Calculations on the AgCu2 (110) surface (I4/mmm) (thickness t = 7.7 Å) with GGA-PBEsol yield a DOS within ~0.2 eV of E_F of 0.336 states/eV per atom.
Calculations on the RhAg2F8 (100) surface (C2/m) (thickness t = 4.8 Å) with GGA-PBEsol yield a calculated electronic band gap of 0.00 eV.
Calculations on a neutral missing silicon atom (site 6 of 6) in GeSi3C3Sn (P1) (32-atom supercell) with GGA-PBEsol yield a DOS within ~0.4 eV of E_F of 0.182 states/eV per atom.
Calculations on the AuAg8 (100) surface (I4/mmm) (thickness t = 4.3 Å) with GGA-PBEsol yield a specific surface energy of 1.18 J/m2.
With r²SCAN, we obtain for the (001) surface of NaO2Cl (C2/c) (11.4 Å film) a calculated electronic band gap of 2.99 eV.
With HSE, we obtain for the InGa2P2Sb (010) surface (Cm) (thickness t = 4.1 Å) a ⟨d_NN⟩ of 2.390 Å, a height difference between the highest and lowest nuclei in the film of 3.219 Å and a minimum interatomic distance of 2.291 Å.
With LDA, we obtain for the (010) surface of VMo2 (Cmcm) (19.5 Å film) a work function φ of 4.78 eV.
Calculations on Nb2VCN2 (P3m1) with r²SCAN yield a length of lattice vector a of 2.955 Å and a c lattice constant of 16.12 Å.
With r2SCAN+SOC, we obtain for a neutral As-on-P antisite in In2BPAs2 (Imm2) (30-atom cell) a DOS within ~0.4 eV of E_F of 0.063 states/eV per atom.
With rev-vdW-DF2, we obtain for AlGeS3 (P-31m) a median energy of optical excitations of 5.320 eV.
Calculations on Ti2TaMo2 (R-3m) with HSE yield a DOS within ~0.4 eV of E_F of 0.793 states/eV per atom.
With r²SCAN, we obtain for the CsAcTe2 (11-20) surface (R-3m) (thickness t = 7.2 Å) an ionisation energy of 3.99 eV.
Calculations on the CsLiI2 (100) surface (Immm) (thickness t = 11.7 Å) with GGA-PBEsol yield an ionisation energy of 5.42 eV.
Calculations on germanium at the silicon position in MgNi2Si2 (I4/mmm) (substituted fraction x = 1/10) with LDA yield a DOS within ~0.4 eV of E_F of 0.480 states/eV per atom.
With vdW-DF-C09, we obtain for ZnCd3Ta2N6 (C2/m) an average electron effective mass of 0.56 m₀.
Calculations on FeNbGe2 (P4/nmm) with r²SCAN yield a net magnetic moment μ of 0.73 μB per atom.
With r²SCAN, we obtain for the La3RhPt2Sn3 (10-10) surface (P-62m) (thickness t = 13.1 Å) a work function φ of 2.72 eV.
With HISS, we obtain for Ra2VNbO6 (I4/mmm) (remark: not the ground state) a largest on-site spin moment of 1.656 μB.
With optB88-vdW, we obtain for zirconium at the aluminum position (6-fold site) in delta-Pd2Al3 (P-3m1) (11.1% Zr-doped) a DOS within ~0.4 eV of E_F of 0.336 states/eV per atom.
Calculations on a neutral Pt-on-Si antisite (6-fold site) in MgScPt4Si2 (Amm2) (24-atom cell, from the pure elements) with PET-MAD-S 1.6 (machine-learned potential) yield an E_form of 2.06 eV.
With LDA, we obtain for a neutral fluorine interstitial in Ge7S2Se3Te2 (Cm) (42-atom supercell) (remark: doubtful: the cells may differ in a second way, such as a distortion that only some of them made, so their differences needn't come from the stated change) a calculated largest energy gap near the Fermi level of 0.255 eV.
Calculations on potassium at the vanadium position in zircon-type lanthanum vanadate (substituted fraction x = 1/6) with DD-PBE0 yield a calculated E_gap (HOMO-LUMO) of 3.307 eV, a total magnetic moment per cell of 4 μB and a largest on-site spin moment of 0.863 μB.
Calculations on TiNb2As (P1) with GGA-PBEsol (remark: doubtful: it relaxed to a cell whose proportions differ from the given one's by over 8%) yield a DOS within ~0.4 eV of E_F of 0.811 states/eV per atom.
With GGA-PBEsol, we obtain for Ti2RhC (R-3m) a softest optical mode frequency at q = 0 (negative if unstable) of 88.85 cm-1.
Calculations on gallium at the germanium position in HfCoGe (P4/nmm) (substituted fraction x = 1/8) with r²SCAN yield a substitution energy E_sub of 0.53 eV.
With GGA-PBEsol, we obtain for Zr2TaGe6 (C222) a volume per atom of 16.9 A^3/atom.
With HSE, we obtain for neutral iron on the manganese site in ScMnFe4 (F-43m) (24 atoms per supercell, pure elements as reference) (remark: doubtful: it includes the strain energy of another functional's geometry) an E_form of -0.45 eV.
With GGA-PBEsol, we obtain for the (311) surface of CaF2 (Fm-3m) (11.5 Å film) an electron affinity χ of 1.45 eV.
Calculations on CoCuSn2 (P-6m2) with GGA-PBEsol yield a length of lattice vector a of 4.002 Å, a c lattice constant of 9.967 Å, a calculated density of 8.645 g cm⁻³, a ⟨d_NN⟩ of 2.531 Å and a minimum interatomic distance of 2.424 Å.
Calculations on FrAg2CuSe2 (C2/m) with HSE yield a calculated largest energy gap near the Fermi level of 2.819 eV and a calculated E_gap (HOMO-LUMO) of 2.819 eV.
With HISS, we obtain for the ScPd4Au3 (100) surface (I4/mmm) (thickness t = 4.1 Å) a calculated electronic band gap of 0.00 eV.
With SCAN, we obtain for HfSnO4 (P-421m) a calculated largest energy gap near the Fermi level of 3.198 eV and a calculated E_gap (HOMO-LUMO) of 3.198 eV.